An ordered monolayer of the silanetriol C6H7F9O3Si (O-H* + R-Si(OH)3 → O-Si(OH)2R* + H2O, R = 1H,1H,2H,2H-perfluorohexyl) on hydroxylated α-Al₂O₃(0001) slab with 15.3 bridging OH per nm² of surface was studied in rev-vdW-DF2 (remark: this kind of calculation missed its lab check; the silanes aren't cross-linked), where its coverage Γ with the lowest energy per adsorbed molecule (2.56 or 3.41) equals 3.41 molecules/nm². An ordered monolayer of the phosphonic acid C4H11O3P (R-PO(OH)2 → RPO3H* + H*, R = butyl, H* on a surface anion) on bare β-Ga₂O₃(010) was studied in r2SCAN+rVV10 on rev-vdW-DF2 geometries (remark: this kind of calculation missed its lab check; at one density or more, protons moved, so the layer isn't quite the equation's product; at one density or more, includes a rearrangement of the surface), where its grafting density σ with minimum energy per molecule (σ = 1.46, 2.91 or 4.37) equals 1.46 molecules/nm². An ordered monolayer of the thiol C18H38S (R-SH → RS* + ½ H2, R = octadecyl) on bare β-Mo₂N(001) was studied in r2SCAN+rVV10 on rev-vdW-DF2 geometries (remark: this kind of calculation missed its lab check; r2SCAN+rVV10's magnetism here may be an artefact), where its coverage Γ with the lowest energy per adsorbed molecule (3.69 or 5.54) equals 3.69 molecules/nm². Within optB88-vdW on rev-vdW-DF2 geometries, an ordered monolayer of the phosphonic acid C10H6F17O3P (R-PO(OH)2 → RPO3H* + ½ H2, R = 1H,1H,2H,2H-perfluorodecyl) on pristine (111) facet of Rh (remark: this kind of calculation missed its lab check) is found to have a grafting density σ with minimum energy per molecule (σ = 2.3, 2.68 or 3.22) of 3.22 molecules/nm². Within r2SCAN+rVV10 on rev-vdW-DF2 geometries, an ordered monolayer of the carboxylic acid C13H26O2 (R-COOH → RCOO* + H*, R = dodecyl, H* on a surface anion) on bare tetragonal SrTiO3(001), TiO2-ended (remark: this kind of calculation missed its lab check) is found to have a coverage Γ with the lowest energy per adsorbed molecule (3.3 or 4.95) of 3.30 molecules/nm². Within BEEF-vdW on rev-vdW-DF2 geometries, an ordered monolayer of the sulfonic acid C10H5F17O3S (R-SO3H → RSO3* + H*, R = 1H,1H,2H,2H-perfluorodecyl, H* on a surface anion) on unpassivated (110) face of rutile-structured TiO₂ (remark: this kind of calculation missed its lab check; sensitive to the slab's thickness) is found to have a grafting density σ with minimum energy per molecule (σ = 2.09, 2.61 or 3.49) of 2.09 molecules/nm². An ordered monolayer of the amine C6H7N (R-NH2 → RNH2*, R = phenyl) on pristine (111) facet of Au was studied in r2SCAN+rVV10 on rev-vdW-DF2 geometries (remark: this kind of calculation missed its lab check; without the herringbone reconstruction; at one density or more, no molecule is bonded to the surface; at one density or more, not every molecule is bonded to the surface), where its grafting density σ with minimum energy per molecule (σ = 3.43, 3.92 or 4.58) equals 3.92 molecules/nm². Within optB88-vdW on rev-vdW-DF2 geometries, an ordered monolayer of the sulfonic acid C4H10O3S (R-SO3H → RSO3* + ½ H2, R = butyl) on pristine (111) facet of Pt (remark: this kind of calculation missed its lab check; at one density or more, includes a rearrangement of the surface) is found to have a grafting density σ with minimum energy per molecule (σ = 3.75, 4.28 or 5) of 4.28 molecules/nm².